monoclinic Ga2O3, point defect Na_Ga, Ga site in a shell of 6 O, mean radius 2.00 Å, charge states +2 and +1 with net moments of 2 μB and 1 μB respectively / HSE06 (remark: the host also self-traps holes; such barriers missed their lab check, and real ones can be far lower) / classical barrier to hole trapping by the defect in charge state +1, from configuration-coordinate curves 0.06 eV / Eb (Marcus), hole capture, q = +1 0.07 eV
GaN, Sc_Ga-Va_Ga associate, spin magnetic moments of 2 and 3 μB in charge states +1 and 0, respectively / HISS (remark: may be a broken-symmetry spin state; the spin is unsure; the pair isn't bound at some charges; the carrier's state changes on the way, so the curve is extrapolated; the carrier changes its orbital on the way; from an extrapolated curve; such barriers missed their lab check, and real ones can be far lower) / classical electron trapping barrier from configuration-coordinate potential energy curves, defect charge +1 before capture 2.16 eV
4H-SiC (#186), Ga_Si-Va_Si associate, hh configuration (hexagonal Si site + hexagonal Si site), total magnetic moment 1 μB for q = 0 and 2 μB for q = -1, metastable configuration for q = -1 / HISS (remark: the same atoms are lower as another defect; may be a broken-symmetry spin state; the spin is unsure; the pair isn't bound at some charges; such barriers missed their lab check, and real ones can be far lower) / classical barrier to hole trapping by the defect in charge state -1, from configuration-coordinate curves 0.25 eV / Eb (Marcus), hole capture, q = -1 0.14 eV
wurtzite AlN (P63mc), Re on Al's site, net spin 5 μB at charge -1 and 4 μB at charge -2, in a metastable form at charge -2 / HISS (remark: the carrier changes its orbital on the way; from an extrapolated curve; such barriers missed their lab check, and real ones can be far lower) / classical electron trapping barrier from configuration-coordinate potential energy curves, defect charge -1 before capture 0.00 eV